Cohesive energy, by material and method

### cotunnite-type CaH2 (Pnma)
| source | value | notes |
|---|---|---|
| the RPA on formation and cohesion (on r2SCAN's orbitals) | 2.71 eV/atom | calculated |
| DFT (PBE) | 2.71 eV/atom | calculated |
| DFT (r2SCAN) | 2.92 eV/atom | calculated |
| r2SCAN+rVV10 | 2.99 eV/atom | calculated |
| diffusion Monte Carlo, on the r2SCAN structure | 2.8 eV/atom | calculated |
| AFQMC, on the r2SCAN structure | 2.81 eV/atom | calculated |
| diffusion Monte Carlo on cohesion (with LDA's fixed nodes) | 2.84 eV/atom | calculated |
| RPA, on the r2SCAN structure | 2.71 eV/atom | calculated |
| expt. | 2.75 eV per atom | - |

### Magnéli phase Ti4O7
| source | value | notes |
|---|---|---|
| r2SCAN+rVV10 | 6.92 eV/atom | calculated |
| DFT (r2SCAN) | 6.78 eV/atom | calculated |
| expt. | 6.5843 eV per atom | triclinic, 0 K |

### ThB6 (Pm-3m)
| source | value | notes |
|---|---|---|
| DFT (PBE) | 6.74 eV/atom | calculated |
| DFT (r2SCAN) | 6.68 eV/atom | calculated |
| expt. | 6.26 eV per atom | cubic, atomization energy from thermochemical data at 298 K |

### NaClO4 (Cmcm)
| source | value | notes |
|---|---|---|
| DFT (PBE) | 3.06 eV/atom | calculated |
| expt. | 2.818 eV per atom | - |

### γ′-Ni3Al (Pm-3m)
| source | value | notes |
|---|---|---|
| RPA, on the r2SCAN structure | 4.43 eV/atom | calculated |
| the RPA on formation and cohesion (on r2SCAN's orbitals) | 4.43 eV/atom | calculated |
| r2SCAN+rVV10 | 5.04 eV/atom | calculated |
| DFT (r2SCAN) | 4.81 eV/atom | calculated |
| DFT (PBE) | 4.86 eV/atom | calculated |
| expt. | 4.62 eV per atom | L1_2 |

### stishovite (SiO2) (P42/mnm)
| source | value | notes |
|---|---|---|
| r2SCAN+rVV10 | 6.47 eV/atom | calculated |
| the RPA on formation and cohesion (on r2SCAN's orbitals) | 6.07 eV/atom | calculated |
| DFT (PBE) | 6.19 eV/atom | calculated |
| diffusion Monte Carlo on cohesion (with LDA's fixed nodes) | 6.33 eV/atom | calculated |
| AFQMC | 6.372 eV/atom | calculated |
| DFT (r2SCAN) | 6.33 eV/atom | calculated |
| expt. | 1809.7 kJ/mol, or 6.252 eV per atom | stishovite, 298 K, enthalpy of atomisation from thermochemical data |

### VO2 (P21/c)
| source | value | notes |
|---|---|---|
| DFT (PBE) | 6.12 eV/atom | calculated |
| r2SCAN+rVV10 | 6.19 eV/atom | calculated |
| DFT (r2SCAN) | 6.06 eV/atom | calculated |
| expt. | 5.96 eV per atom | heats of formation |
| expt. | 5.9241 eV per atom | monoclinic, 0 K |

### Sb2Te3 (R-3m)
| source | value | notes |
|---|---|---|
| r2SCAN+rVV10 | 2.58 eV/atom | calculated |
| expt. | 2.53 eV per atom | heats of formation |

### orthorhombic FeS2
| source | value | notes |
|---|---|---|
| DFT (PBE) | 4.21 eV/atom | calculated |
| r2SCAN+rVV10 | 4.26 eV/atom | calculated |
| DFT (r2SCAN) | 4.04 eV/atom | calculated |
| expt. | 3.92 eV per atom | marcasite |

### chalcopyrite AgGaSe2 (I-42d)
| source | value | notes |
|---|---|---|
| DFT (PBE) | 3.05 eV/atom | calculated |
| r2SCAN+rVV10 | 3.42 eV/atom | calculated |
| AFQMC on cohesion (with the RPA's size correction) | 3.313 eV/atom | calculated |
| DFT (r2SCAN) | 3.23 eV/atom | calculated |
| the RPA on formation and cohesion (on r2SCAN's orbitals) | 3.1 eV/atom | calculated |
| expt. | 3.651 eV per atom | mass spectrometry |

### Am (P63/mmc)
| source | value | notes |
|---|---|---|
| DFT (r2SCAN) | 2.29 eV/atom | calculated |
| expt. | 284 kJ/mol, or 2.94 eV per atom | enthalpy of atomisation |

### KNO3-IV
| source | value | notes |
|---|---|---|
| r2SCAN+rVV10 | 3.94 eV/atom | calculated |
| DFT (r2SCAN) | 3.89 eV/atom | calculated |
| expt. | 1804.1 kJ/mol, or 3.7396 eV per atom | 298 K |

### zinc-blende InP (F-43m)
| source | value | notes |
|---|---|---|
| AFQMC | 3.386 eV/atom | calculated |
| DFT (r2SCAN) | 3.27 eV/atom | calculated |
| RPA, on the r2SCAN+rVV10 structure | 3.22 eV/atom | calculated |
| AFQMC, on the r2SCAN+rVV10 structure | 3.39 eV/atom | calculated |
| diffusion Monte Carlo, on the r2SCAN+rVV10 structure | 3.27 eV/atom | calculated |
| r2SCAN+rVV10 | 3.45 eV/atom | calculated |
| AFQMC on cohesion (with the RPA's size correction) | 3.381 eV/atom | calculated |
| the RPA on formation and cohesion (on r2SCAN's orbitals) | 3.22 eV/atom | calculated |
| expt. | 155.7 kcal/mol, or 3.376 eV per atom | 298 K |
| expt. | 158.6 kcal/mol, or 3.439 eV per atom | - |
| expt. | 3.48 eV per atom | - |

### NiO (Fm-3m)
| source | value | notes |
|---|---|---|
| DFT (PBE) | 4.57 eV/atom | calculated |
| the RPA on formation and cohesion (on r2SCAN's orbitals) | 4.48 eV/atom | calculated |
| r2SCAN+rVV10 | 5.09 eV/atom | calculated |
| RPA, on the r2SCAN+U structure | 4.48 eV/atom | calculated |
| DFT (r2SCAN) | 4.91 eV/atom | calculated |
| expt. | 4.7237 eV per atom | cubic, 0 K |
| expt. | 219 kcal/mol, or 4.75 eV per atom | - |
| expt. | 4.8 eV per atom | - |

### TlCl (Pm-3m)
| source | value | notes |
|---|---|---|
| DFT (r2SCAN) | 2.87 eV/atom | calculated |
| RPA, on the r2SCAN+rVV10 structure | 2.85 eV/atom | calculated |
| AFQMC, on the r2SCAN+rVV10 structure | 3.01 eV/atom | calculated |
| AFQMC on cohesion (with the RPA's size correction) | 3.02 eV/atom | calculated |
| r2SCAN+rVV10 | 3.05 eV/atom | calculated |
| expt. | 121.7 kcal/mol, or 2.639 eV per atom | - |
| expt. | 2.6 eV per atom | - |

### LaI3 (Cmcm)
| source | value | notes |
|---|---|---|
| DFT (r2SCAN) | 3.7 eV/atom | calculated |
| r2SCAN+rVV10 | 3.92 eV/atom | calculated |
| expt. | 3.67 eV per atom | heats of formation |